DFT results

a single Ar atom inserted into amorphous MoN (without quantum tunnelling, averaged across cells) was studied in r²SCAN + harmonic transition-state theory (remark: not checked against measurements; the glass itself settled at a site, which makes this unsure; a saddle's energy may be too low, if the glass itself settled; a most stable site has a host atom moved to another place, and a lower one may have been missed; leaves out a cell with no converged saddle; for H in metallic glasses such barriers are mostly above the measured ones; a learned potential made the glass; may be off by several orders of magnitude), where its log10 diff. coeff. (m²/s) at 25 °C equals -93.6, its log10 diff. coeff. (m²/s) at 100 °C equals -76.4 and its log10 diff. coeff. (m²/s) at 400 °C equals -45.9.

C_i diffusion in RhSi in Pnma, orthorhombic (along the [100] axis of maximum diffusivity) was studied in r²SCAN+rVV10 + harmonic transition-state theory on rescaled r²SCAN geometries and vibrations (remark: not checked against measurements), where its common logarithm of the diffusion constant in m² s⁻¹ at 100 °C equals -22.3, its common logarithm of the diffusion constant in m² s⁻¹ at 400 °C equals -15.1, its common logarithm of the diffusion constant in m² s⁻¹ at 800 °C equals -11.9, its activation energy for diffusion from the Arrhenius slope at 400 °C equals 1.18 eV and its log₁₀ of the diffusivity prefactor in m²/s at 400 °C equals -6.3.

Within r²SCAN + harmonic transition-state theory, H_i diffusion in Ta in P42/mnm, tetragonal (tunneling neglected, along the fastest diffusion direction, almost isotropic) (remark: this method missed its lab check on activation energies) is found to have a common logarithm of the diffusion constant in m² s⁻¹ at 100 °C of -12.7, a common logarithm of the diffusion constant in m² s⁻¹ at 400 °C of -9.7, a common logarithm of the diffusion constant in m² s⁻¹ at 800 °C of -8.4, an activation energy for diffusion from the Arrhenius slope at 400 °C of 0.48 eV and a log₁₀ of the diffusivity prefactor in m²/s at 400 °C of -6.1.

a single O atom inserted into amorphous Ru50Zr50 (without quantum tunnelling, averaged across cells) was studied in PBEsol + harmonic transition-state theory on rescaled r²SCAN geometries and vibrations (remark: not checked against measurements; a most stable site has a host atom moved to another place, and a lower one may have been missed; for H in metallic glasses such barriers are mostly above the measured ones; a learned potential made the glass; may be off by several orders of magnitude), where its log10 diff. coeff. (m²/s) at 25 °C equals -41.6, its log10 diff. coeff. (m²/s) at 100 °C equals -34.6 and its log10 diff. coeff. (m²/s) at 400 °C equals -22.2.

Within RPBE + harmonic transition-state theory on rescaled r²SCAN geometries and vibrations, P migration by the interstitial mechanism in Ta2N in P-31m (at rest P takes a site of N and pushes that atom out, in the slowest direction, along [001]) (remark: not checked against measurements; the lowest interstitial has a host atom off its site, which may take a high barrier to reach; in the undisturbed crystal it would dissolve less, bind to vacancies more strongly and perhaps move faster; one saddle of the network is mostly a move of host atoms, with an assumed prefactor; reaching this path from the most stable site may cost more) is found to have a common logarithm of the diffusion constant in m² s⁻¹ at 100 °C of -47.2, a common logarithm of the diffusion constant in m² s⁻¹ at 400 °C of -29.0, a common logarithm of the diffusion constant in m² s⁻¹ at 800 °C of -20.6, an activation energy for diffusion from the Arrhenius slope at 400 °C of 3.02 eV and a log₁₀ of the diffusivity prefactor in m²/s at 400 °C of -6.4.

He_i diffusion in WC in P-6m2, hexagonal (along the [001] axis of maximum diffusivity) was studied in r²SCAN + harmonic transition-state theory (remark: not checked against measurements), where its common logarithm of the diffusion constant in m² s⁻¹ at 100 °C equals -22.9, its common logarithm of the diffusion constant in m² s⁻¹ at 400 °C equals -15.5, its common logarithm of the diffusion constant in m² s⁻¹ at 800 °C equals -12.0, its activation energy for diffusion from the Arrhenius slope at 400 °C equals 1.23 eV and its log₁₀ of the diffusivity prefactor in m²/s at 400 °C equals -6.3.

an extra O atom in amorphous Mo2C (mean over cells, no tunneling) was studied in RPBE + harmonic transition-state theory on rescaled r²SCAN geometries and vibrations (remark: not checked against measurements; a most stable site has a host atom moved to another place, and a lower one may have been missed; for H in metallic glasses such barriers are mostly above the measured ones; a learned potential made the glass; may be off by several orders of magnitude), where its log10 diff. coeff. (m²/s) at 25 °C equals -46.3 and its log10 diff. coeff. (m²/s) at 100 °C equals -38.3.

Within r²SCAN + harmonic transition-state theory, F_i diffusion in MoN in Pnma, orthorhombic (along the [010] axis of maximum diffusivity) (remark: not checked against measurements; the small cell strains the saddle, raising its energy; most of the impurity would be trapped at vacancies, so a measured diffusivity would be lower) is found to have a common logarithm of the diffusion constant in m² s⁻¹ at 100 °C of -28.5, a common logarithm of the diffusion constant in m² s⁻¹ at 400 °C of -18.8, a common logarithm of the diffusion constant in m² s⁻¹ at 800 °C of -14.3, an activation energy for diffusion from the Arrhenius slope at 400 °C of 1.62 eV and a log₁₀ of the diffusivity prefactor in m²/s at 400 °C of -6.7.

Within r²SCAN+rVV10 + harmonic transition-state theory on rescaled r²SCAN geometries and vibrations, N_i diffusion in V2AlC in P63/mmc, hexagonal (direction of minimum diffusion coefficient: [001]) (remark: not checked against measurements; one saddle of the network is mostly a move of host atoms, with an assumed prefactor; most of the impurity would be trapped at vacancies, so a measured diffusivity would be lower) is found to have a common logarithm of the diffusion constant in m² s⁻¹ at 100 °C of -58.5, a common logarithm of the diffusion constant in m² s⁻¹ at 400 °C of -34.8, a common logarithm of the diffusion constant in m² s⁻¹ at 800 °C of -23.8, an activation energy for diffusion from the Arrhenius slope at 400 °C of 3.94 eV and a log₁₀ of the diffusivity prefactor in m²/s at 400 °C of -5.3.

Within r²SCAN+rVV10 + harmonic transition-state theory on rescaled r²SCAN geometries and vibrations, N_i diffusion in Mo2C in Pbcn, orthorhombic (in its stable configuration N displaces C and occupies its site, along [001], where diffusion is fastest) (remark: not checked against measurements; the lowest interstitial has a host atom off its site, which may take a high barrier to reach; in the undisturbed crystal it would dissolve less, bind to vacancies more strongly and perhaps move faster; one saddle of the network is mostly a move of host atoms, with an assumed prefactor; most of the impurity would be trapped at vacancies, so a measured diffusivity would be lower; reaching this path from the most stable site may cost more) is found to have a common logarithm of the diffusion constant in m² s⁻¹ at 100 °C of -27.5, a common logarithm of the diffusion constant in m² s⁻¹ at 400 °C of -18.1, a common logarithm of the diffusion constant in m² s⁻¹ at 800 °C of -13.8, an activation energy for diffusion from the Arrhenius slope at 400 °C of 1.55 eV and a log₁₀ of the diffusivity prefactor in m²/s at 400 °C of -6.5.

B_i diffusion in Ru2Al3 in I4/mmm, tetragonal (direction of minimum diffusion coefficient: [001]) was studied in r²SCAN+rVV10 + harmonic transition-state theory on rescaled r²SCAN geometries and vibrations (remark: not checked against measurements), where its common logarithm of the diffusion constant in m² s⁻¹ at 100 °C equals -35.8, its common logarithm of the diffusion constant in m² s⁻¹ at 400 °C equals -22.3, its common logarithm of the diffusion constant in m² s⁻¹ at 800 °C equals -16.0, its activation energy for diffusion from the Arrhenius slope at 400 °C equals 2.25 eV and its log₁₀ of the diffusivity prefactor in m²/s at 400 °C equals -5.5.

F migration by the interstitial mechanism in TiC in Fm-3m (at rest F takes a site of C and pushes that atom out) was studied in r²SCAN+rVV10 + harmonic transition-state theory on rescaled r²SCAN geometries and vibrations (remark: not checked against measurements; one saddle of the network is mostly a move of host atoms, with an assumed prefactor; a lower path may have been missed; most of the impurity would be trapped at vacancies, so a measured diffusivity would be lower), where its common logarithm of the diffusion constant in m² s⁻¹ at 100 °C equals -70.8, its common logarithm of the diffusion constant in m² s⁻¹ at 400 °C equals -42.4, its common logarithm of the diffusion constant in m² s⁻¹ at 800 °C equals -28.9, its activation energy for diffusion from the Arrhenius slope at 400 °C equals 4.80 eV and its log₁₀ of the diffusivity prefactor in m²/s at 400 °C equals -6.4.

Cl_i diffusion in Ni2Al3 in P-3m1, trigonal (direction of minimum diffusion coefficient: [001]) was studied in r²SCAN + harmonic transition-state theory (remark: not checked against measurements; the lowest interstitial has a host atom off its site, which may take a high barrier to reach; in the undisturbed crystal it would dissolve less, bind to vacancies much more strongly and perhaps move faster; the barrier for three-dimensional diffusion is at rougher settings; one hop wasn't confirmed by a DFT saddle, so a barrier may be higher; reaching this path from the most stable site may cost more), where its common logarithm of the diffusion constant in m² s⁻¹ at 100 °C equals -51.0, its common logarithm of the diffusion constant in m² s⁻¹ at 400 °C equals -30.9, its common logarithm of the diffusion constant in m² s⁻¹ at 800 °C equals -21.6, its activation energy for diffusion from the Arrhenius slope at 400 °C equals 3.33 eV and its log₁₀ of the diffusivity prefactor in m²/s at 400 °C equals -6.0.

Within RPBE + harmonic transition-state theory on rescaled r²SCAN geometries and vibrations, P migration by the interstitial mechanism in Pt in Fm-3m (remark: not checked against measurements; run without spin, though r2SCAN would give the crystal moments; the small cell strains the saddle, raising its energy; most of the impurity would be trapped at vacancies, so a measured diffusivity would be lower) is found to have a common logarithm of the diffusion constant in m² s⁻¹ at 100 °C of -20.0, a common logarithm of the diffusion constant in m² s⁻¹ at 400 °C of -13.8, a common logarithm of the diffusion constant in m² s⁻¹ at 800 °C of -11.0, an activation energy for diffusion from the Arrhenius slope at 400 °C of 1.03 eV and a log₁₀ of the diffusivity prefactor in m²/s at 400 °C of -6.2.

H_i diffusion in NiSi2 in Fm-3m, cubic (over-barrier hopping only) was studied in PBEsol + harmonic transition-state theory on rescaled r²SCAN geometries and vibrations (remark: not checked against measurements; most of the impurity would be trapped at vacancies, so a measured diffusivity would be lower; reaching this path from the most stable site may cost more), where its common logarithm of the diffusion constant in m² s⁻¹ at 100 °C equals -10.7, its common logarithm of the diffusion constant in m² s⁻¹ at 400 °C equals -8.5, its common logarithm of the diffusion constant in m² s⁻¹ at 800 °C equals -7.8, its activation energy for diffusion from the Arrhenius slope at 400 °C equals 0.31 eV and its log₁₀ of the diffusivity prefactor in m²/s at 400 °C equals -6.2.

I_i diffusion in IrO2 in P42/mnm, tetragonal (least favorable direction for diffusion, contained in the (001) plane) was studied in r²SCAN+rVV10 + harmonic transition-state theory on rescaled r²SCAN geometries and vibrations (remark: not checked against measurements; the small cell strains the interstitial, raising its energy; in at least one functional the barrier is too small to resolve; most of the impurity would be trapped at vacancies, so a measured diffusivity would be lower; reaching this path from the most stable site may cost more), where its common logarithm of the diffusion constant in m² s⁻¹ at 100 °C equals -27.6, its common logarithm of the diffusion constant in m² s⁻¹ at 400 °C equals -18.2, its common logarithm of the diffusion constant in m² s⁻¹ at 800 °C equals -13.8, its activation energy for diffusion from the Arrhenius slope at 400 °C equals 1.56 eV and its log₁₀ of the diffusivity prefactor in m²/s at 400 °C equals -6.5.

Ar migration by the interstitial mechanism in Ti2AlC in P63/mmc (on the way Ar takes a site of Al and pushes that atom out, in the fastest direction, within the (001) plane) was studied in RPBE + harmonic transition-state theory on rescaled r²SCAN geometries and vibrations (remark: not checked against measurements; one hop wasn't confirmed by a DFT saddle, so a barrier may be higher; a lower path may have been missed; most of the impurity would be trapped at vacancies, so a measured diffusivity would be lower), where its common logarithm of the diffusion constant in m² s⁻¹ at 100 °C equals -12.7, its common logarithm of the diffusion constant in m² s⁻¹ at 400 °C equals -9.7, its common logarithm of the diffusion constant in m² s⁻¹ at 800 °C equals -8.3, its activation energy for diffusion from the Arrhenius slope at 400 °C equals 0.49 eV and its log₁₀ of the diffusivity prefactor in m²/s at 400 °C equals -6.0.

Within r²SCAN+rVV10 + harmonic transition-state theory on rescaled r²SCAN geometries and vibrations, F migration by the interstitial mechanism in Ta2C in P-3m1 (in the fastest direction, within the (001) plane) (remark: not checked against measurements; one saddle of the network is mostly a move of host atoms, with an assumed prefactor) is found to have a common logarithm of the diffusion constant in m² s⁻¹ at 100 °C of -30.6, a common logarithm of the diffusion constant in m² s⁻¹ at 400 °C of -19.7, a common logarithm of the diffusion constant in m² s⁻¹ at 800 °C of -14.7, an activation energy for diffusion from the Arrhenius slope at 400 °C of 1.81 eV and a log₁₀ of the diffusivity prefactor in m²/s at 400 °C of -6.2.

Within RPBE + harmonic transition-state theory on rescaled r²SCAN geometries and vibrations, Ar_i diffusion in Ti in P63/mmc, hexagonal (direction of minimum diffusion coefficient: [001]) (remark: not checked against measurements; most of the impurity would be trapped at vacancies, so a measured diffusivity would be lower) is found to have a common logarithm of the diffusion constant in m² s⁻¹ at 100 °C of -17.6, a common logarithm of the diffusion constant in m² s⁻¹ at 400 °C of -12.3, a common logarithm of the diffusion constant in m² s⁻¹ at 800 °C of -9.9, an activation energy for diffusion from the Arrhenius slope at 400 °C of 0.87 eV and a log₁₀ of the diffusivity prefactor in m²/s at 400 °C of -5.8.

Within r²SCAN+rVV10 + harmonic transition-state theory on rescaled r²SCAN geometries and vibrations, He_i diffusion in W in Pm-3n, cubic (remark: not checked against measurements; rough, as the barrier is comparable to kT; most of the impurity would be trapped at vacancies, so a measured diffusivity would be lower) is found to have a common logarithm of the diffusion constant in m² s⁻¹ at 100 °C of -8.4, a common logarithm of the diffusion constant in m² s⁻¹ at 400 °C of -7.8, a common logarithm of the diffusion constant in m² s⁻¹ at 800 °C of -7.6, an activation energy for diffusion from the Arrhenius slope at 400 °C of 0.09 eV and a log₁₀ of the diffusivity prefactor in m²/s at 400 °C of -7.1.

Within r²SCAN+rVV10 + harmonic transition-state theory on rescaled r²SCAN geometries and vibrations, N_i diffusion in CoSi in P213, cubic (remark: not checked against measurements) is found to have a common logarithm of the diffusion constant in m² s⁻¹ at 100 °C of -20.8, a common logarithm of the diffusion constant in m² s⁻¹ at 400 °C of -14.6, a common logarithm of the diffusion constant in m² s⁻¹ at 800 °C of -11.7, an activation energy for diffusion from the Arrhenius slope at 400 °C of 1.04 eV and a log₁₀ of the diffusivity prefactor in m²/s at 400 °C of -6.8.

F_i diffusion in Ta2AlC in P63/mmc, hexagonal (direction of minimum diffusion coefficient: [001]) was studied in r²SCAN+rVV10 + harmonic transition-state theory on rescaled r²SCAN geometries and vibrations (remark: not checked against measurements; one saddle of the network is mostly a move of host atoms, with an assumed prefactor), where its common logarithm of the diffusion constant in m² s⁻¹ at 100 °C equals -116.6, its common logarithm of the diffusion constant in m² s⁻¹ at 400 °C equals -67.3, its common logarithm of the diffusion constant in m² s⁻¹ at 800 °C equals -44.4, its activation energy for diffusion from the Arrhenius slope at 400 °C equals 8.21 eV and its log₁₀ of the diffusivity prefactor in m²/s at 400 °C equals -5.8.

Within r²SCAN + harmonic transition-state theory, a single He atom inserted into amorphous Ru50Ta50 (without quantum tunnelling, averaged across cells) (remark: not checked against measurements; a site's energy may be too low, if the glass itself settled; for H in metallic glasses such barriers are mostly above the measured ones; a learned potential made the glass; may be off by several orders of magnitude) is found to have a log10 diff. coeff. (m²/s) at 25 °C of -30.5, a log10 diff. coeff. (m²/s) at 100 °C of -25.6 and a log10 diff. coeff. (m²/s) at 400 °C of -16.9.

Within r²SCAN+rVV10 + harmonic transition-state theory on rescaled r²SCAN geometries and vibrations, P_i diffusion in NbAl3 in I4/mmm, tetragonal (direction of minimum diffusion coefficient: [001]) (remark: not checked against measurements; most of the impurity would be trapped at vacancies, so a measured diffusivity would be lower) is found to have a common logarithm of the diffusion constant in m² s⁻¹ at 100 °C of -17.1, a common logarithm of the diffusion constant in m² s⁻¹ at 400 °C of -12.1, a common logarithm of the diffusion constant in m² s⁻¹ at 800 °C of -9.8, an activation energy for diffusion from the Arrhenius slope at 400 °C of 0.82 eV and a log₁₀ of the diffusivity prefactor in m²/s at 400 °C of -5.9.